Simulation summary

r²SCAN predicts that tetragonal Sc5NiAu4 (space group P4/mmm, #123) has a DOS at the Fermi level (SOC included) of 0.61 per eV per atom.

r²SCAN gives trigonal LaPdAuSn (space group P-3m1, #164) a DOS at the Fermi level (SOC included) of 0.65 per eV per atom.

r²SCAN predicts that Cr2PdAu6 (space group C2/m) has a DOS at the Fermi level (SOC included) of 0.32 per eV per atom.

r²SCAN predicts that tetragonal CuAuAl (space group I4mm, #107) has a DOS at the Fermi level (SOC included) of 0.25 per eV per atom.

r²SCAN+rVV10 predicts that AgSb2TeSe3 (space group R-3m) has a DOS at the Fermi level (SOC included) of 0.40 per eV per atom.

r²SCAN predicts that hexagonal Zr6PtSe2 (space group P-62m, #189) has a DOS at the Fermi level (SOC included) of 0.42 per eV per atom.

r²SCAN+rVV10 predicts that monoclinic Sr2Pd3Bi2 (space group C2/m, #12) has a DOS at the Fermi level (SOC included) of 0.46 per eV per atom.

r²SCAN predicts that tetragonal Hf2PtAg3 (space group P4mm, #99) has a DOS at the Fermi level (SOC included) of 0.27 per eV per atom.

r²SCAN predicts that monoclinic Yb2OS2 (space group P21/c, #14) has a DOS at the Fermi level (SOC included) of 0.43 per eV per atom.

r²SCAN predicts that SmCoSb2 (space group P4/nmm) (remark: 4f levels left out) has a DOS at the Fermi level (SOC included) of 0.40 per eV per atom.

r²SCAN gives tetragonal La2MgPt4Zn3 (space group P-4m2, #115) a DOS at the Fermi level (SOC included) of 0.43 per eV per atom and a binding energy per atom relative to free atoms (SOC included) of 4.31 eV atom⁻¹.

r²SCAN gives rhombohedral Li3MnNp3Se8 (space group R-3m, #166) a DOS at the Fermi level (SOC included) of 0.46 per eV per atom.

r²SCAN+rVV10 predicts that orthorhombic Sr3Pd2Sb3 (space group Cmcm, #63) has a DOS at the Fermi level (SOC included) of 0.28 per eV per atom.

r²SCAN predicts that tetragonal AcMgZn2In (space group I-4m2, #119) has a DOS at the Fermi level (SOC included) of 0.48 per eV per atom.

r²SCAN+rVV10 predicts that Cs2Au2UTe4 (space group C2/m) has a DOS at the Fermi level (SOC included) of 0.31 per eV per atom.

r²SCAN predicts that tetragonal Co2Pt (space group I41/amd, #141) has a DOS at the Fermi level (SOC included) of 0.85 per eV per atom and a binding energy per atom relative to free atoms (SOC included) of 4.89 eV atom⁻¹.

r²SCAN gives BaPt2Sn (space group Pmmn) a DOS at the Fermi level (SOC included) of 0.41 per eV per atom.

r²SCAN predicts that LaPd3Pt2 (space group P6/mmm) has a DOS at the Fermi level (SOC included) of 0.80 per eV per atom.

r²SCAN predicts that Pd2AuSe3 (space group P-3m1) has a DOS at the Fermi level (SOC included) of 0.28 per eV per atom.

r²SCAN gives tetragonal MgPdPt4As (space group P4/mmm, #123) a DOS at the Fermi level (SOC included) of 0.33 per eV per atom.

r²SCAN predicts that tetragonal Pt8Ag (space group I4/mmm, #139) has a DOS at the Fermi level (SOC included) of 1.32 per eV per atom.

r²SCAN+rVV10 gives monoclinic Ag2BiAsTe4 (space group P2/m, #10) a DOS at the Fermi level (SOC included) of 0.20 per eV per atom.

r²SCAN predicts that tetragonal La4Ge2Sb (space group I-42d, #122) has a DOS at the Fermi level (SOC included) of 0.83 per eV per atom.

r²SCAN predicts that tetragonal La2AuZn7 (space group P-4m2, #115) has a DOS at the Fermi level (SOC included) of 0.77 per eV per atom.